Calculated properties

Crystal	Space group	Case	Theory	Ionization energy [eV]
monoclinic MgCdSeTe	Cc, #9	(0 1 0)-oriented surface, 4.4 Å thick layer	LDA	6.04
trigonal CsScGeBr6	P312, #149	(11-20)-oriented surface, 3.5 Å thick layer	r2SCAN	6.59
orthorhombic Y2PtSi	Amm2, #38	(0 1 0)-oriented surface, 4.0 Å thick layer	PBEsol	2.30
trigonal Ga2SeS	P-3m1, #164	nanosheet, 2L	PBEsol+D3(BJ)	5.71
HfSe3	-	S_Se (3-fold site) in a sheet, on 1 of 48 sublattice sites	LDA	5.56
monoclinic Hf3Zr2S2Se8	Cm, #8	nanosheet, 1L	r2SCAN+rVV10	6.03
Ta2RuNiSi2	R3m	(11-20) surface, 8.1 Å film	HISS	4.46
InGa3N2As2	R3m	(11-20) surface, 5.4 Å film	PBEsol	4.93